DFT results

We ran optB88-vdW//rev-vdW-DF2 on the reaction Mo((CH3)3CN)2(NH)* → Mo((CH3)3CN)2N* + H* on Mo/N-terminated β-Mo2N(001) (remark: this method puts whole depositions too far uphill; the program warned about an electronic state) and found that its reaction energy (each species adsorbed separately) is 0.27 eV.

We ran r2SCAN+rVV10//rev-vdW-DF2 on the elementary step Ru(PF2)* + * → Ru* + PF2* on Ru(0001) (remark: this method puts whole depositions too far uphill) and found that its reaction energy (each species adsorbed separately) is -0.17 eV.

When the reaction Mo(C6H6)2 → C12H11Mo* + H* (by C-H scission) on bare Co(0001) surface (0.84 nm² surface unit cell) is calculated with r2SCAN+rVV10 (remark: not checked against measurements; a structure isn't fully relaxed), the reaction energy (from the separated reactants to the adsorbed products, with the surface annealed) is -2.02 eV.

When the reaction [C4H7O]* + MoOCl4 → Cl* + [C4H7O]MoOCl3* at a full inhibitor layer of butanal (bound by butanal → C4H7O* + ½ H2; 5.9 per nm²) on bare Mo(110) (1.54 nm² cell) is calculated with rev-vdW-DF2//r2SCAN+rVV10 (remark: not checked against measurements), the reaction energy (from the separated reactants to the adsorbed products) is 0.49 eV.

We ran r2SCAN+rVV10 on the reaction CoCp2 → CoC5H5* + C5H5* (CoCp2 = bis(cyclopentadienyl)cobalt) on bare Cu(111) surface (0.88 nm² surface unit cell) (remark: not checked against measurements) and found that its reaction energy (from the separated reactants to the adsorbed products, with the surface annealed) is -1.68 eV.

We ran r2SCAN+rVV10//rev-vdW-DF2 on the reaction BH* → B* + H* on Ir(211) precovered with 14.6 F per nm² (1.09 nm² cell) (remark: not checked against measurements; the layer rearranges into a higher form than its reference, and a lower one may exist; an adsorbed state may be short-lived; the layer has a lower arrangement that the search missed; the products may have a lower form, or attract) and found that its reaction energy (each species adsorbed separately) is 0.98 eV.

We ran RPBE//rev-vdW-DF2 on the elementary step SiH2Cl2* + * → SiHCl2* + H* on Rh(211) (remark: not checked against measurements) and found that its reaction energy (each species adsorbed separately) is -1.71 eV.

We ran rev-vdW-DF2//r2SCAN+rVV10 on the reaction [C4H12NSi]* + Ru(tmm)(CO)3 → [C4H12NSi]Ru(tmm)(CO)2* + CO (Ru(tmm)(CO)3 = tricarbonyl(trimethylenemethane)ruthenium) at a full inhibitor layer of bis(dimethylamino)dimethylsilane (bound by SiMe2(NMe2)2 + H* → SiC4H12N* + C2H7N; 2.0 per nm²), less one molecule per cell, on a-TiO2 (4.1 OH/nm²) (1.46 nm² surface unit cell) (remark: not checked against measurements; one patch of a glass that a learned potential made) and found that its reaction energy (from the separated reactants to the adsorbed products) is 1.03 eV and its reaction energy (from the separated reactants to the separated products) is 1.24 eV.

When the CHNH2* → CNH2* + H* step on the Al-terminated γ-TiAl(110) slab is calculated with RPBE//rev-vdW-DF2 (remark: not checked against measurements), the reaction energy (each species adsorbed separately) is -0.58 eV.

When the reaction Si-C + HF → Si-F + H-C of one molecule with one Si-C bond in organosilicate glass (SiCOH) with CH2 as a quarter of its bridges (modelled as Si32C16O48H32) (at one 1.85 Å bond picked for a low transition state, with the attacked Si bonded to 2 O and 2 C, and the leaving C to 2 H and 2 Si at angles of 107°, 108° and 120° to the bond) is calculated with r2SCAN on r2SCAN+rVV10 geometries (remark: the same calculation in r2SCAN+rVV10 missed its lab check on reaction energies; the glass is a bond-switching model), the reaction energy (from the free gas and the empty glass, negative if favourable) is -1.48 eV.

When the reaction SiH2CH3* + H* → SiH2* + CH4(g) (elimination from an adsorbed fragment; the group's CH3 leaves with the other site's H) at the two atoms of one dimer (Si-SiH2CH3 and Si-H) on Si(001)-(2×1):H surface, apart from the reacting sites (surface cell area 2.36 nm²) is calculated with ωB97M-V//r2SCAN+rVV10 with a CCSD(T) cluster correction (remark: not checked against measurements; the path's product lies well above the lowest), the reaction energy (to the separated products) is 2.44 eV, the reaction energy (to the adsorbed products, before desorption) is 2.34 eV and the desorption energy of the gaseous product is 0.11 eV.

When the reaction [C4H9S]* + MoO2Cl2 → Cl* + [C4H9S]MoO2Cl at a full inhibitor layer of butanethiol (bound by BuSH + OH* → C4H9S* + H2O; 4.1 per nm²), less one molecule per cell, on W native oxide, modeled as a-WO3 with 4.1 OH/nm² (1.46 nm² surface unit cell) is calculated with rev-vdW-DF2//r2SCAN+rVV10 (remark: not checked against measurements; in the adsorbed product the ligand only bridges to the surface; one patch of a glass that a learned potential made; other bonds change too), the reaction energy (from the separated reactants to the adsorbed products) is 0.10 eV.

We ran RPBE//rev-vdW-DF2 on MoOBr4* → MoOBr3* + Br* on the Mo/Si-terminated (110) surface of tetragonal MoSi2 (remark: this method puts whole depositions too far uphill) and found that its reaction energy (each species adsorbed separately) is -0.62 eV.

We ran rev-vdW-DF2//r2SCAN+rVV10 on the reaction O-H* + HfCp(NMe2)3 → O-Hf(C5H5)(NMe2)2* + HNMe2 (HfCp(NMe2)3 = (cyclopentadienyl)tris(dimethylamido)hafnium) on a-SiO2 (4.1 OH/nm²) (1.45 nm² surface unit cell) (remark: not checked against measurements; one patch of a glass that a learned potential made; the slab has a lower form) and found that its reaction energy (from the separated reactants to the adsorbed products) is -1.79 eV, its reaction energy (from the separated reactants to the separated products) is -1.66 eV and its desorption energy of the gaseous product is 0.13 eV.

We ran RPBE//r2SCAN+rVV10 on the ligand transfer F* + NbCl5 → Cl* + NbFCl4, which hands Cl to a top Zn atom (originally bonded to 4 F and 1 O) on fluorinated wurtzite ZnO (10-10) surface with an F coverage of 11.9 nm⁻² (surface unit cell of 1.34 nm²) (remark: not checked against measurements; the surface is metastable, as it has a lower form) and found that its reaction energy (from the separated reactants to the separated products) is -0.67 eV, its reaction energy (from the separated reactants to the adsorbed products, before desorption) is -0.04 eV and its desorption energy of the gaseous product is -0.62 eV.

When the reaction OH* + EtOH → OEt* + H2O (EtOH = ethanol) on a-Al2O3 (7.2 OH/nm²) (1.11 nm² surface unit cell) is calculated with rev-vdW-DF2//r2SCAN+rVV10 (remark: not checked against measurements; one patch of a glass that a learned potential made; the slab has a lower form), the reaction energy (from the separated reactants to the adsorbed products) is -0.46 eV, the reaction energy (from the separated reactants to the separated products) is -0.05 eV and the desorption energy of the gaseous product is 0.41 eV.

We ran r2SCAN+rVV10//rev-vdW-DF2 on the surface reaction Al(CH3)2ClF(ads) + RhF5(ads) → Rh(CH3)F5(ads) + Al(CH3)ClF(ads) on Al/Rh-terminated RhAl(110) (remark: this method puts whole depositions too far uphill) and found that its reaction energy (each species adsorbed separately) is 0.96 eV.

We ran optB88-vdW//rev-vdW-DF2 on the decomposition SiFN(CH3)2* → SiN(CH3)2* + F* over MnP-structured RhSi (011), Si termination, axes b < a < c (remark: not checked against measurements) and found that its reaction energy (each species adsorbed separately) is 0.36 eV.

When the reaction N-H* + SiH4 → N-SiH3* + H2 on a-Si3N4 slab terminated by NH2 (4.3 nm⁻²) and NH (4.3 nm⁻²) (1.16 nm² surface unit cell) is calculated with HSE06-D3(BJ)//r2SCAN+rVV10 (remark: not checked against measurements; its edge-sharing tetrahedra may be unusually reactive; one patch of a glass that a learned potential made; the slab has a lower form), the reaction energy (from the separated reactants to the adsorbed products) is -0.74 eV, the reaction energy (from the separated reactants to the separated products) is -0.63 eV and the desorption energy of the gaseous product is 0.11 eV.

When the reaction N-H* + Ru(EtCp)2 → N-Ru(EtCp)* + EtCpH (Ru(EtCp)2 = bis(ethylcyclopentadienyl)ruthenium) on AlN(0001), with NH2 on three in four of the top Al atoms and NH3 on the rest (1.00 nm² cell) is calculated with optB88-vdW//r2SCAN+rVV10 (remark: not checked against measurements; the gaseous product is hardly bound there; the polar slab has an unscreened field), the reaction energy (from the separated reactants to the adsorbed products) is 2.28 eV.

When the reaction Ru(tmm)(CO)3 → Ru(tmm)(CO)2* + CO* (Ru(tmm)(CO)3 = tricarbonyl(trimethylenemethane)ruthenium) at a full inhibitor layer of pyridine (bound by pyridine → C5H4N* + ½ H2; 4.5 per nm²) on bare TiN(100) surface (1.78 nm² surface unit cell) is calculated with rev-vdW-DF2//r2SCAN+rVV10 (remark: not checked against measurements), the reaction energy (from the separated reactants to the adsorbed products) is 1.11 eV.

We ran HSE06-D3(BJ)//r2SCAN+rVV10 on the reaction [C2H6N]* + MoCl5 → Cl* + [C2H6N]MoCl4* at a full inhibitor layer of (dimethylamino)trimethylsilane (bound by SiMe3(NMe2) → SiC3H9* + C2H6N*; 0.8 per nm²) on bare amorphous HfO2 (1.19 nm² cell) (remark: not checked against measurements; one patch of a glass that a learned potential made) and found that its reaction energy (from the separated reactants to the adsorbed products) is -3.52 eV and its reaction energy (from the separated reactants to the separated products) is -1.19 eV.

When the reaction Ta(C2H5)(CH3)3Cl* + H* → Ta(CH3)3Cl* + C2H6* on Al-terminated Al3Ta(110) is calculated with RPBE//rev-vdW-DF2 (remark: this method puts whole depositions too far uphill), the reaction energy (each species adsorbed separately) is -1.97 eV.

When the elementary step BBr3* + * → BBr2* + Br* on W(110) is calculated with rev-vdW-DF2 (remark: not checked against measurements), the reaction energy (each species adsorbed separately) is -2.84 eV.